Calculated properties

Compound & Space group & System & Functional & Remark & Result & expt. \\
\hline
orthorhombic NbCrP & Pnma, #62 & - & r2SCAN & - & E$_{f}$ -0.76 eV atom⁻¹ & - \\
orthorhombic TlCuO & Cmcm, #63 & - & HSE06 & - & net magnetic moment μ 0.00 μB per atom & - \\
trigonal Li$_{3}$Sn$_{3}$AsP$_{2}$ & P31m, #157 & - & r2SCAN & - & mean atomic volume 23.4 Å3/atom & - \\
orthorhombic thallium oxychloride & Pmmn, #59 & - & r2SCAN+rVV10 & - & effective hole mass m$_{h}$* along the direction of largest mass 20.47 mₑ; vertical energy spacing from the valence band edge to the next band below 0.00 eV; minimum energy separation to the next conduction band for states near the CBM 2.37 eV; minimum energy spacing between the highest and second-highest valence bands near the band edge 0.00 eV; mean conduction-band effective mass parallel to the layers 0.26 mₑ & - \\
orthorhombic LiNi$_{2}$MnO$_{4}$ & Cmmm, #65 & - & a learned potential, quasi-harmonic to first order, on a structure that the potential relaxed and DFT didn't & - & coefficient of linear thermal expansion parallel to c at 300 K (machine learning force field) 9.7 ×10⁻⁶ K⁻¹ & - \\
monoclinic BaGe(AsO$_{4}$)$_{2}$ & C2/m, #12 & - & r2SCAN with independent particles and HSE06's gap, at long wavelengths & - & long-wavelength birefringence in the independent-particle approximation 0.049; independent-particle refractive index in the long-wavelength limit 1.75 & - \\
rhombohedral cesium dichloroiodide & R-3m, #166 & temperature: 300, bands: hse06, carriers: holes, doping: 19 & strained cells' stresses (r2SCAN+rVV10) & - & longitudinal elastic stiffness given to AMSET 28 GPa & - \\
tetragonal LiBiSe$_{2}$ & I4$_{1}$/amd, #141 & - & r2SCAN & - & high-frequency dielectric constant 21.80 & - \\
trigonal Pd$_{2}$PtH$_{2}$ & P-3m1, #164 & - & r2SCAN & - & crystallographic density D$_{x}$ 13.00 g/cm^3; cohesive energy of the solid 3.76 eV atom⁻¹; density of states at the Fermi level 0.292 per eV per atom & - \\
hexagonal Nb$_{2}$AsN & P6$_{3}$/mmc, #194 & - & r2SCAN & - & calculated E$_{g}$ 0.00 eV & - \\
TaAs2S2 & P3m1 & - & r2SCAN+D3 & - & mean atomic volume 20.6 Å3/atom & - \\
hexagonal LaCuIn & P-62m, #189 & - & r2SCAN & - & mean atomic volume 23.5 Å3/atom & - \\
monoclinic Rb$_{2}$KSiS$_{3}$Cl & Cm, #8 & - & LDA & - & crystallographic density D$_{x}$ 2.87 g/cm^3 & - \\
cubic Zr$_{3}$AlH & Pm-3m, #221 & - & r2SCAN & - & E$_{f}$ -0.42 eV atom⁻¹ & - \\
rhombohedral CsRbBr$_{5}$Cl & R3m, #160 & - & G0W0 with spin-orbit coupling & - & calculated E$_{g}$ 4.36 eV & - \\
orthorhombic Ba$_{2}$IrH$_{5}$ & Pmn2$_{1}$, #31 & - & r2SCAN+rVV10 & - & mean atomic volume 16.2 Å3/atom & - \\
cubic SrLaNb$_{2}$O$_{6}$ & Fm-3m, #225 & - & r2SCAN & - & degree of current spin polarization (negative when minority-spin dominated) 0.0 %; minimum plasma energy ħω_p over all directions 4.03 eV; maximum plasma frequency over all directions 4.03 eV; resistivity–mean free path product 17.7 10⁻¹⁶ Ω m²; (ρλ)_min (best transport axis) 17.7 10⁻¹⁶ Ω m²; ρ$_{0λ}$ along the worst transport axis 17.7 10⁻¹⁶ Ω m² & - \\
rhombohedral CdMo$_{6}$S$_{8}$ & R-3, #148 & - & r2SCAN, from the optical spectrum & - & intraband plasma frequency 1.75 eV & - \\
Th3P4-type La$_{3}$Se$_{4}$ & - & - & r2SCAN+rVV10 & - & crystallographic density D$_{x}$ 6.55 g/cm^3; E$_{compound}$ − E$_{competing}$ phases 6 meV per atom; cohesive energy of the solid 5.68 eV atom⁻¹; density of states at the Fermi level 0.94 per eV per atom & - \\
monoclinic Sn$_{3}$S$_{2}$Br$_{2}$ & C2/m, #12 & - & r2SCAN+rVV10 with independent particles and HSE06's gap, at long wavelengths & - & long-wavelength birefringence in the independent-particle approximation 0.186; independent-particle refractive index in the long-wavelength limit 2.93 & - \\
hexagonal SrPtAs & P6$_{3}$/mmc, #194 & - & PBEsol & - & E$_{f}$ -1.00 eV atom⁻¹ & - \\
tetragonal KIn$_{4}$ & I4/mmm, #139 & - & r2SCAN & - & mean atomic volume 30.0 Å3/atom & - \\
rhombohedral Ag$_{5}$Ge & R32, #155 & - & r2SCAN & - & logarithmic average phonon frequency ω$_{log}$ in r2SCAN 9.0 meV; intrinsic London penetration depth calculated with r²SCAN 41 nm; intrinsic coherence length ξ$_{0}$ from r²SCAN 678 nm; superconducting gap variation over the Fermi surface (r2SCAN) 44 %; λ⟨ω²⟩ (r2SCAN) 65 meV² & - \\
skutterudite Sn$_{3}$Ir$_{2}$Te$_{3}$ & R-3, #148 & - & r2SCAN+rVV10 & without LO-TO splitting & highest-frequency Γ mode without LO–TO splitting 230 1/cm & - \\
triclinic NbP$_{5}$O$_{15}$ & P1, #1 & - & r2SCAN & - & crystallographic density D$_{x}$ 2.81 g/cm^3; cohesive energy of the solid 5.42 eV atom⁻¹ & - \\
hexagonal KBeAs & P6$_{3}$/mmc, #194 & - & r2SCAN+rVV10 & - & calculated E$_{g}$ 1.29 eV & - \\
double perovskite Sr$_{2}$ScTaO$_{6}$ & P2$_{1}$/c, #14 & - & r2SCAN & - & high-frequency dielectric constant 4.29; frequency of the lowest Γ-point optical mode 78 1/cm; max. Gamma-point phonon frequency (incl. LO/TO splitting) 832 1/cm; average frequency ω$_{avg}$ of the polar lattice vibrations 175 1/cm & - \\
tetragonal CaPt$_{2}$Ga$_{2}$ & I4/mmm, #139 & - & r2SCAN & - & net magnetic moment μ 0.00 μB per atom & - \\
Ag2Al & Cmcm & - & r2SCAN & - & crystallographic density D$_{x}$ 8.18 g/cm^3; E$_{compound}$ − E$_{competing}$ phases 7 meV per atom; cohesive energy of the solid 3.16 eV atom⁻¹; density of states at the Fermi level 0.26 per eV per atom & Ag2Al (Mg type (hP2), P63/mmc): density 8.12 g/cm³ \\
Mo2PH & P63/mmc & - & PBEsol & - & logarithmic average phonon frequency ω$_{log}$ 30.0 meV; λ × mean-squared phonon energy 445 meV²; thermodynamic critical field μ₀H_c(T = 0 K) 0 mT & - \\
Cs2BrClF2 & Cmmm & - & r2SCAN & without LO-TO splitting & highest-frequency Γ mode without LO–TO splitting 399 1/cm & - \\
HfMoRe & Imma & - & PBEsol & - & clean-limit coherence length 85 nm; λ × mean-squared phonon energy 230 meV²; superconducting gap anisotropy on the Fermi surface 46 %; London penetration depth λ$_{L}$ in the clean limit 55 nm; logarithmic average phonon frequency ω$_{log}$ 15.6 meV; defect-free depairing current density j$_{dp}$ 39 MA/cm² & - \\